HSE06-D3(BJ)//r²SCAN+rVV10 predicts that the reaction Si-H* + Mn(iPr-amd)2 → Si-Mn(iPr-amd)* + HiPr-amd (ligand exchange on a hydrogen-ended surface; iPr-amd = N,N'-diisopropylacetamidinato) on H-covered Si(100)-(2×1) at 1 ML (one H per dimer atom) (1.18 nm² cell) (remark: not checked against measurements) has an adsorption energy before reaction (negative if bound) of -1.07 eV, a reaction energy (from the separated reactants to the separated products) of 0.27 eV, a reaction energy (from the separated reactants to the separated products, at the best site found) of 0.04 eV, a reaction energy (from the separated reactants to the adsorbed products, before desorption) of -1.40 eV and a desorption energy of the gaseous product of 1.66 eV. rev-vdW-DF2 predicts that H2 on the (321) surface of molybdenum precovered with 10.8 oxygen atoms per nm² (1.11 nm² cell) (remark: this method missed its lab check on clean surfaces) has an adsorption energy (negative if bound) of -0.53 eV. rev-vdW-DF2 predicts that the band of the bend of OH bonded to Si (the lower in wavenumber of 2 such; one mode per cell) at the reacting site before the step O-Ru(EtCp)* + N2H4 → O-Ru(NHNH2)* + EtCpH (earlier: Ru(EtCp)(dmpd) binds at O-H and loses dmpd as Hdmpd; dmpd = 2,4-dimethylpentadienyl) on hydroxylated (101) face of α-cristobalite SiO2 with 4.9 OH nm⁻² present as single silanols (1.6 nm² cell) (remark: not checked against measurements) has an infrared intensity (per cell, field normal to the surface) of 5.8 km/mol. r²SCAN+rVV10 on r²SCAN geometries gives an additional Y atom in organosilicate glass (SiCOH) with a 25% fraction of CH2 bridging groups (mean over cells' lowest sites) (remark: not checked against measurements; the glass is a bond-switching model) a transition level above valence band (+3/+1) of 1.24 eV and a transition level above valence band (+1/0) of 4.14 eV. r2SCAN meta-GGA gives Ru (Fm-3m) (under a constant hydrostatic tension of 2 GPa, in tension along [111], other stresses relaxed, stress and strain counted from the hydrostatic state) (remark: past the first instability in r2SCAN) a volume change (at 20% tensile strain) of 13.8 % and a volume change (at 22.5% tensile strain) of 15.5 %. ωB97M-V/C-PCM//B3LYP-D4 gives the aqueous cleavage of the Ga-O bond of Ga(OH)2(H2O)-OGa(OH)2(H2O) (a cluster model of Ga2O3) by HBr (3 further explicit waters, etchant at 1 mol/L, its parts already together, a path on which the metal first binds the new group) (remark: this method missed its lab check; includes the metal's uptake of water; the metal may hold too few waters; forms with a further bridge, which can be much lower, were left out) a Gibbs energy of the reactant complex relative to the separated reactants (25 °C) of -56.8 kJ/mol and a Gibbs energy of the first transition state relative to the separated reactants (Ga-Br forms and H transfer, 25 °C) of -45.7 kJ/mol. harmonic transition-state theory on rev-vdW-DF2 gives the reaction Rh(MeCp)(chd)* + H* → Rh(chd)* + MeCpH* on Rh(211) (MeCpH: 1-methylcyclopentadiene, chd: 1,3-cyclohexadiene) (remark: this method missed its lab check on barriers; an adsorbate's ring lies on the surface, and has nearly left its metal; the saddle is only one stage's, and another may be higher; a lower path, on which other bonds change too, may exist; DFT didn't follow the whole path) a log10 of the forward rate constant in s⁻¹ (200 °C, per site at unit coverages) of 1.8, a log10 of the forward rate constant in s⁻¹ (300 °C, per site at unit coverages) of 3.7 and a log10 of the forward rate constant in s⁻¹ (400 °C, per site at unit coverages) of 5.1. r²SCAN molecular dynamics predicts that one impact of a neutral 25 eV Ar atom on amorphous HfO2 with 6.7 OH per nm² (incident along the normal, on a line that passes 1.81 Å from H 0.8 Å below the top and 1.95 Å from O 1.2 Å below the top, slab at 0 K, depths below the host's highest atom, negative above it) (remark: one trajectory, not a mean; a learned potential made the glass) has a depth of the projectile (at 1.2 fs) of -1.54 Å, a depth of the projectile (at 7.1 fs) of -0.89 Å, a depth of the projectile (at 13 fs) of -0.25 Å, a depth of the projectile (at 19 fs) of 0.40 Å, a depth of the projectile (at 25.1 fs) of 1.03 Å and a depth of the projectile (at 31.2 fs) of 1.67 Å. GGA-PBEsol predicts that Ru at the Σ9 (114)[1-10] symmetric tilt grain boundary in fcc Ir (one solute atom per 1.25 nm²) (remark: the same calculation in r2SCAN missed its lab check) has a segregation energy from a substitutional site in bulk Ir (negative if bound) (most stable site) of 0.00 eV. r²SCAN+rVV10 with HSE06 band edges gives As_Ga in GaAlSb2 (P-4m2, tetragonal) (an ordered alloy, with the pure elements as reservoirs) (remark: not checked against measurements) a formation energy with Fermi level in mid gap of 1.68 eV and a most stable charge with Fermi level in mid gap of 0.00 e. rev-vdW-DF2 gives the band of the symmetric N-C stretch of CH3 bonded to N (one mode per cell) at the reacting site after the step SiMe3(NMe2) → SiMe3* + NMe2* on bare InP(110) (1.5 nm² cell) (remark: not checked against measurements; the product may have lower forms) an infrared intensity (per cell, field normal to the surface) of 14 km/mol. DD-RSH-CAM gives Cu_i in Bi3SbTe6 (R-3m, rhombohedral) (an ordered alloy) a distance from the Cu atom to its nearest neighbour, Te (charge +1) of 2.61 Å. r²SCAN+rVV10//rev-vdW-DF2 predicts that the reaction Ru(C6H6)(chd)* → Ru(cyclo[CH2CHCHCHCHCH])(C6H6)* + H* on Al-terminated RuAl(100) precovered with 1.2 chd per nm² (1.61 nm² cell, chd: 1,3-cyclohexadiene) (remark: the same calculation in rev-vdW-DF2 missed its lab check on clean surfaces' barriers) has an activation barrier from the adsorbed reactant of 1.65 eV, an energy of the transition state relative to the gas-phase reactant of 0.82 eV and an energy of the transition state less that on the clean surface, both relative to the gas of 0.51 eV. DD-r²SCAN gives a P_Si-P_C pair in 4H-SiC (on the hexagonal site of C and the quasi-cubic site of Si, net spin 1 μB at charge +1 and 0 μB at charge 0) (remark: one charge is never the lowest (negative U); such barriers missed their lab check, and real ones can be far lower) a Marcus capture barrier (electron capture at charge +1) of 0.00 eV and a Marcus capture barrier (hole capture at charge 0) of 1.23 eV. RPBE + transition-state theory with a kT/h prefactor gives an O vacancy near the interface of nitrided SiO2 on the polar faces of 4H-SiC (5.6 Å into the amorphous SiO2 from interface 1, the Si face, (0001), of 4H-SiC against nitrided SiO2, total charge 0, reaction: Si-Si + H2O → Si-OH + H-Si) (remark: one path at one site in one model; may include a change elsewhere in the stack; not checked against measurements) a log10 of the zero-point-corrected forward rate per second (at 125 °C) of 1.0, a log10 of the zero-point-corrected forward rate per second (at 400 °C) of 6.1, a log10 of the zero-point-corrected reverse rate per second (at 125 °C) of -26.2 and a log10 of the zero-point-corrected reverse rate per second (at 400 °C) of -10.0. LAK on r²SCAN geometries gives an In atom (bonded to 6 O and 1 H; to 6 O without the defect; 2.37 Å from the defect) at interstitial H (charge -1; as H on metal; nearest metals In at 1.8 Å, In at 2.1 Å, In at 2.4 Å, Zn at 3.0 Å and Zn at 3.1 Å) in amorphous indium zinc oxide with an atomic In:Zn ratio of 2:1 (remark: such values missed their lab check, which had only other elements; a learned potential made the glass; usually not the lowest form at this charge; the sign means little, as η is near 1) a quadrupole coupling C_Q of ¹¹⁵In of -146 MHz. r2SCAN meta-GGA predicts that Se_O in Y3Al5O12 garnet has a Bader charge of the Se atom (defect charge +6) of 1.93 e, a Bader charge of the Se atom (defect charge +4) of 0.86 e, a Bader charge of the Se atom (defect charge +2) of -0.37 e, a Bader charge of the Se atom (defect charge +1) of -0.95 e and a Bader charge of the Se atom (defect charge 0) of -1.43 e. r²SCAN+rVV10 predicts that polar orthorhombic (Pca21) HfO2 with Y on 6.25% of the cation sites and compensating vacancies on 1.56% of the O sites (clamped to the polar phase's (001) plane at 0% biaxial strain, in its own lowest orientation, one quasi-random Hf30Y2O63 cell) has a mean Bader charge of Y of 2.24 e, a mean Bader charge of Hf of 2.73 e and a mean Bader charge of O of -1.37 e. PBE0-D3(BJ) on r²SCAN+rVV10 geometries gives one Kr atom in vitreous Al3O3N (at one cell's lowest site, centred 2.1 Å from the nearest atom of the undisturbed glass, closest contact Kr to Al 2.51 Å) (remark: not checked against measurements; a learned potential made the glass; bonds of the glass change) a solution energy (from the free gas, negative if bound) of 3.09 eV. r²SCAN+rVV10 predicts that polar orthorhombic (Pca21) Hf0.75Zr0.25O2 with Ge on 3.12% of the cation sites (stress-free, one quasi-random Hf23Zr8GeO64 cell, uniform polarization reversal with oxygen crossing the cation planes, through Pbcm) has a volume per cation site (at the transition state) of 32.31 Å³ and a calculated band gap (at the transition state) of 4.22 eV. r²SCAN with HSE06 band edges predicts that Pt on Si's site in HfSiO4 (I41/amd) (with the pure elements as reservoirs) (remark: not checked against measurements) has a formation energy with Fermi level in mid gap of 10.83 eV and a most stable charge with Fermi level in mid gap of -1 e. optB88-vdW//rev-vdW-DF2 gives SiH3Cl* → SiH3* + Cl* over Si-terminated CoSi2(111) in the presence of 3.6 CO per nm² (1.12 nm² cell) (remark: not checked against measurements) a reaction energy (each species adsorbed separately) of -0.31 eV. r2SCAN meta-GGA gives an O atom (bonded to 3 Ga; 3.16 Å from the defect) at an O vacancy holding two H (charge +2; as one H on metal and a hydroxyl; the missing O was bonded to 3 Ga; nearest metals Ga at 1.9 Å, Ga at 2.2 Å, Ga at 2.3 Å, In at 3.5 Å and Ga at 3.7 Å) in amorphous indium gallium oxide with an atomic In:Ga ratio of 1:5 (remark: such values missed their lab check; a learned potential made the glass) a quadrupole coupling C_Q of ¹⁷O of 5.57 MHz and a field-gradient asymmetry η of 0.71. r²SCAN ΔSCF on r²SCAN+rVV10 geometries gives a C atom (bonded to O and Co, and to N of the surface) of intact adsorbed CoCp(CO)2 on bare AlN(10-10) (coverage 1.08 per nm²) (remark: not checked against measurements; less sure, as electrons probably drifted into a level that the hole pulls down) a core-level C 1s binding-energy shift (relative to C bonded to O and Co in gaseous CoCp(CO)2) of -0.72 eV and a final-state (screening) part of the C 1s shift (relative to C bonded to O and Co in gaseous CoCp(CO)2) of -1.79 eV. TASK on r²SCAN geometries predicts that α-Ga2O3 (R-3c) with Ti on 6.25% of the Ga sites (2.6×10²¹ cm⁻³) (periodic array of neutral dopants, at the undoped r2SCAN lattice, site symmetry 1, no spin-orbit coupling) (remark: not checked against measurements; another form is close in energy, and other methods may prefer it) has a mean energy of the lowest majority-spin Ti d level in the conduction band (above the valence band edge) of 5.19 eV, a bottom of the lowest majority-spin Ti d level in the conduction band (above the valence band edge) of 5.09 eV, a top of the lowest majority-spin Ti d level in the conduction band (above the valence band edge) of 5.33 eV, a filling of the lowest majority-spin Ti d level in the conduction band of 0.0 % and a share on Ti of the lowest majority-spin Ti d level in the conduction band of 86 %. HSE06-D3(BJ)//r²SCAN+rVV10 predicts that the reaction Zr(dmae)2* + Hdmae(g) → Zr(dmae)3* + H* (on O) (dmae = 2-dimethylaminoethoxide) at a top Zr atom (originally bonded to 6 O) on pristine monoclinic ZrO2(-111) (1.33 nm² cell) (remark: not checked against measurements; a state may be metastable; crowded by its periodic images) has a reaction energy of the ligand's uptake of -1.16 eV. r2SCAN meta-GGA predicts that Al_Si near the interface of the SiO2-capped polar faces of Al0.25Ga0.75N (5.7 Å into the amorphous SiO2 from interface 2, the N face, (000-1), of Al0.25Ga0.75N against SiO2, at a site bonded to 4 O, Fermi level at the VBM of Al0.25Ga0.75N, against fcc Al and Si) (remark: one site in one model; includes a wider rearrangement of the stack; not converged with the cell's size; not checked against measurements) has a formation energy (charge +2) of 2.56 eV. HSE06 hybrid DFT predicts that an O atom (bonded to 1 Ga at 1.85 Å, 1 Zn at 1.96 Å and 1 In at 2.15 Å; 2.6 Å from the defect's centre; 5.2 Å into the amorphous InGaZnO4 from the interface) at an O vacancy (charge 0; 6.3 Å into the amorphous InGaZnO4 from the interface) in a stack of non-crystalline HfO2 layer over a non-crystalline InGaZnO4 underlayer (remark: one small model of the interface; includes a wider rearrangement of the stack) has an intrinsic-atomic-orbital (IAO) charge of O (ground state) of -0.91 e. B2GP-PLYP-D3(BJ)//ωB97X-D3(BJ) gives the gas-phase dissociation SiF3(hmds) → SiF2(hmds) + F (hmds: bis(trimethylsilyl)amido) (remark: not checked against measurements) a bond dissociation energy at 0 K of 6.99 eV. ωB97M-V//ωB97X-D3(BJ) predicts that the gas-phase dissociation MnCp(CO)2(PF3)⁺ → Mn(CO)2(PF3) + Cp⁺ (remark: not checked against measurements; the double hybrid and the other functionals disagree) has a dissociation energy at 0 K of 5.68 eV. ωB97M-V/C-PCM//B3LYP-D4 predicts that the aqueous reaction HF + Si(SiH3)3(NHSiH3) → SiF(SiH3)3 + SiH3(NH2) (undissociated molecules at 1 mol/L in pure water, no explicit solvent) (remark: checked against only a few measurements) has a Gibbs energy of reaction at 25 °C of -60.0 kJ/mol. PBE0-D3(BJ)/SMD//B3LYP-D4 with no outer waters predicts that the aqueous conversion of [Pb(C2H7NO)2(H2O)]²⁺ (roughly square pyramidal, singlet, ligand bound by 2 alcohol OH and 2 amine N, protonated at coordinated alcohol O ×2) to [Pb(C2H7NO)2(H2O)2]²⁺ (square pyramidal, singlet, ligand bound by 1 alcohol OH and 2 amine N, protonated at alcohol O and coordinated alcohol O) (balanced by liquid water; ligand, in any protonation state: ethanolamine) (remark: not checked against measurements) has a standard Gibbs energy change at 25 °C of 17.3 kJ/mol.